Computed values

* amorphous HfO2 with 6.7 OH per nm², band of the bend of OH bonded to two Hf (the highest in wavenumber of 6 such; one mode per cell) at the reacting site before the step O-H* + O-HfCl3* → (O)2HfCl2* + HCl (earlier: HfCl4 binds at O-H and loses Cl as HCl), 1.2 nm² cell: DFT-PBEsol (remark: not checked against measurements; one small patch, and a learned potential made the glass) I_IR per cell (E ⊥ surface) 4.9 km/mol
* wurtzite AlN [P63mc], Sc on Al's site next to Ti on Al's site, charge -1, spin 1, about Cs symmetry, nucleus: Al with 4 N at 1.86 to 1.90 Å, 2.92 Å from the atom with the most spin, mean of 2 alike: hybrid DFT (HSE06) (remark: the isotropic part lacks core polarization) smallest-magnitude principal component of A(²⁷Al) 5.10 MHz, intermediate-magnitude principal component of A(²⁷Al) 5.25 MHz, principal ²⁷Al hyperfine coupling of largest magnitude 6.34 MHz
* bare tetragonal SrTiO3(001), TiO2-ended, ordered monolayer of the phosphonic acid C4H11O3P (R-PO(OH)2 → RPO3H* + H*, R = butyl, H* on a surface anion), 4.95 molecules per nm², 3 per cell: rev-vdW-DF2 (remark: this kind of calculation missed its lab check; a proton has passed between the heads, so the equation gives their average form) SAM thickness (uncoated surface's top atom to molecules' top atom, H atoms excluded) 7.9 Å
* Zn2SnO4 (P4122) with Mo on 12.5% of the Sn sites (1.5×10²¹ cm⁻³), periodic array of neutral dopants, at the undoped r2SCAN lattice, no spin-orbit coupling: HSE06 on r2SCAN geometries (remark: not checked against measurements) supercell magnetic moment per dopant atom 2 μ_B, local spin moment m_Mo 1.71 μ_B, spin moment on the atoms adjacent to Mo 0.07 μ_B
* reaction of aqueous OH⁻ with Si(SiH3)3-Br (a cluster model of Si after halogen etching) that breaks the Si-Br bond, 1 further explicit water, etchant at 1 mol/L, direct path with no adduct: r2SCAN-D4/SMD//B3LYP-D4 (remark: this method missed its lab check; with so few waters the separated reactants lie too high, so the etchant seems too reactive) G_rel of the reactant complex (RC) at 25 °C, with the infinitely separated reactants set to zero 29.2 kJ/mol, free energy of the product complex with respect to the isolated reactants at 25 °C -115.7 kJ/mol
* Rh [No. 225], random substitution of rhodium by molybdenum, 5.8 per 100 lattice sites: DFT-PBEsol density of states at the Fermi level 1.2 states/(eV atom)
* InSb:Sn (F-43m, N_Sn = 9.0×10²⁰ cm⁻³, 6.25% of In sites), periodic array of neutral dopants, at the undoped r2SCAN+rVV10 lattice, no spin-orbit coupling: HSE06 on r2SCAN geometries (remark: this method missed its lab check) calculated ΔE_g on doping (host-like band edges) -0.140 eV
* (0001) face of ruthenium with 25% of its hcp hollows filled by oxygen in a 2×2 superstructure, Co atom (bonded to N and 3 C, and to 3 Ru of the surface) of intact adsorbed Co(CO)3(NO), coverage 0.99 per nm²: PBEsol ΔSCF on r2SCAN+rVV10 geometries (remark: its lab check passed, but had no case like this; its calibration, in a metal, may not carry over; less sure for a transition metal in a compound) Co 2p3/2 core-level binding energy (CLBE, Fermi-level reference, aligned to one measured peak) 779.87 eV
* gas-phase dissociative electron attachment e⁻ + Co(CO)(NO)(NCMe) → Co(CO)(NCMe)⁻ (rearranged) + NO, NCMe: acetonitrile: r2SCAN-D4//ωB97X-D3(BJ) (remark: not checked against measurements; a ground state's spin is unsure) minimum energy thermochemically required for the reaction at 0 K 1.28 eV
* gaseous Y(allyl)2, name: bis(allyl)yttrium: ωB97M-V//ωB97X-D3(BJ) (remark: not checked against measurements) IE_ad 4.97 eV
* BiSbTe3 [No. 10], Co_Bi defect, an ordered alloy: r2SCAN+rVV10 with HSE06 band edges (remark: a further charge may be stable; this method missed its lab check) most positive stable charge 0.00 e
* molybdenum phosphide MoP [No. 187], Fe diffusing interstitially: optB86b-vdW on r2SCAN geometries magnetic moment of Fe at the transition state 0.66 μ_B